Compound; Symmetry; System; Method; Remark; Result; experiment
ordered Ge₀.₇₅Si₁.₂₅C; Pm; -; MACE-MPA-0 (machine-learned potential); doubtful: it relaxed to a cell whose proportions differ from the given one's by over 8%; softest optical mode frequency at q = 0 (negative if unstable) 80.23 cm^-1; -
ordered Cd₀.₅Zn₀.₅Te; P3m1; -; DFT-PBE; -; softest optical mode frequency at q = 0 (negative if unstable) 32.98 cm^-1; -
ordered Hf₀.₅Zr₀.₅C; P4/mmm; -4.5% uniaxial strain along [100]; DFT-PBE; -; softest optical mode frequency at q = 0 (negative if unstable) 177.9 cm^-1; -
wurtzite ZnTe; P63mc; at 4 GPa; DFT-PBEsol; -; "softest optical mode frequency at q = 0 (negative if unstable) 31.95 cm^-1; mean clamped-ion dielectric constant 8.720; orientationally averaged refractive index in the long-wavelength limit 2.953"; "ZnTe (cubic, F-43m) at ambient pressure: refractive index 2.7 (at 10600 nm); ZnTe (zincblende, F-43m) at ambient pressure: electronic permittivity 7.3"
MgCu₂TiTe₄; I-4; -; PET-MAD-S 1.6 (machine-learned potential); -; softest optical mode frequency at q = 0 (negative if unstable) 49.79 cm^-1; -
InYAl₂N₄; Pmm2; -; PET-OMAD-S (machine-learned potential); -; softest optical mode frequency at q = 0 (negative if unstable) -318.9 cm^-1; -
delta2-MoN; -; at 10 GPa; DFT-PBE; -; softest optical mode frequency at q = 0 (negative if unstable) 158.9 cm^-1; -
wurtzite HgTe; P6₃mc; -1.5% biaxial strain in the (11-20) plane; PET-MAD-S 1.6+D3(BJ) (machine-learned potential); -; softest optical mode frequency at q = 0 (negative if unstable) 16.95 cm^-1; -